When the CaPdCd(1 0 0) surface (Pnma, no. 62) (t_film = 10.8 Å) is calculated with DFT (r2SCAN), the average distance from each atom to its closest neighbor is 2.821 Å, the film thickness measured between the outermost atomic centers is 10.27 Å and the shortest nearest-neighbor distance is 2.687 Å.

When CaS2 (Immm) is calculated with hybrid DFT (HSE06), the cell length a is 5.073 Å, the b is 5.097 Å, the lattice constant c is 5.460 Å, the mass per unit volume is 2.451 g/cm³, the average distance from each atom to its closest neighbor is 2.376 Å and the mean S NN distance is 2.101 Å.

We ran DFT (r2SCAN) on Ti2TaSi4Ge2 (C2, no. 5) and found that its atomic volume is 14.7 Å^3/atom.

We ran DFT (r2SCAN) on a neutral Al-on-Zn antisite in ZnAl (P4/nmm) (32-atom cell, Al-rich) and found that its E_f is 0.08 eV.

When Au2Ag7 (P-31m, no. 162) is calculated with DFT (r2SCAN), the enthalpy of formation is -0.04 eV atom⁻¹.

We ran DFT (r2SCAN) on a Ge atom occupying a Pt lattice site (next to 11 Pt and 1 Ti) in TiPt8 (I4/mmm, no. 139) (2.5% Ge-doped) and found that its electronic DOS in a window of about ±0.4 eV centered on the Fermi energy is 0.764 states/eV per atom.

When a Sn atom occupying an Y lattice site in yttrium hexaboride (Pm-3m, no. 221) (1/8 substitution) is calculated with HISS, the electronic DOS in a window of about ±0.4 eV centered on the Fermi energy is 0.108 states/eV per atom.

When La3Bi2Te (P-3m1, no. 164) is calculated with DFT-PBEsol, the electronic DOS in a window of about ±0.2 eV centered on the Fermi energy is 0.408 states/eV per atom, the isotropic shear modulus μ (Hill approximation) is 29.14 GPa, the isotropic Young's modulus in the Voigt–Reuss–Hill (VRH) scheme is 74.41 GPa, the elastic stiffness constant C11 is 93.95 GPa, the elastic stiffness constant C12 is 28.75 GPa and the elastic stiffness constant C13 is 44.88 GPa.